At the DFT (PBEsol) level, Cu2SnGeP4 in #82 shows a N(E) within ~0.2 eV of E_F of 0.479 states/eV per atom, a Voigt–Reuss–Hill shear modulus of 19.92 GPa, an aggregate Young's modulus Y (VRH) of 55.55 GPa, an elastic stiffness c11 of 97.68 GPa, an elastic stiffness c12 of 86.55 GPa and an elastic stiffness c13 of 76.97 GPa.
At the r²SCAN-L level, Sc2RhZn in #123 shows a N(E) within ~0.2 eV of E_F of 0.597 states/eV per atom.
According to WC, BaNi2As2 in #164 has a N(E) within ~0.2 eV of E_F of 0.624 states/eV per atom.
At the DFT-LDA level, PtSi4C4Sn in #156 shows a N(E) within ~0.2 eV of E_F of 0.150 states/eV per atom.